DFT results

amorphous Ga-Zn oxide (Ga:Zn = 1:5), Zn atom (bonded to 4 O; 3.22 Å from the defect) at an O vacancy holding one H (charge +1; as H on metal; the missing O was bonded to 1 Ga and 2 Zn; nearest metals Zn at 1.7 Å, Zn at 1.9 Å, Ga at 2.4 Å, Zn at 2.8 Å and Zn at 2.8 Å)
functional: LAK on r²SCAN geometries
remark: such values missed their lab check; a learned potential made the glass
⁶⁷Zn quadrupolar coupling constant C_Q: -7.9 MHz